compound & symmetry & system & method & remark & mass-weighted displacement ΔQ between charge states 0 and -1 [amu^½ Å] & largest atomic displacement between the 0 and -1 charge states [Å] \\
\hline
wurtzite GaN & P63mc & Al on Ga's site next to Fe on Ga's site, net spin 5 μB at charge 0 and 4 μB at charge -1 & r²SCAN & one charge would lose its carrier to a band & 0.87 & 0.08 \\